Simulation summary

According to transition-state theory on RPBE//r2SCAN+rVV10, the etch step (*O)3SiH + HF(g) → (*O)3SiF + H2(g) (HF replacing H) on (101) surface of α-cristobalite SiO₂ with a single-silanol density of 4.9 nm⁻² (computational cell spanning 1.63 nm² in the surface plane) (remark: r2SCAN+rVV10 missed its lab check on barriers) has a log₁₀ of the barrier-crossing rate (s⁻¹ per free site) from the gas phase at 250 °C and 1 Torr of -10.9, a log₁₀ of the barrier-crossing rate (s⁻¹ per free site) from the gas phase at 600 °C and 1 Torr of -5.4, a log10 of the rate constant in s⁻¹ for passage from the adsorbed state through the TS at 25 °C of -17.2, a log10 of the rate constant in s⁻¹ for passage from the adsorbed state through the TS at 250 °C of -4.4 and a log10 of the rate constant in s⁻¹ for passage from the adsorbed state through the TS at 600 °C of 2.4.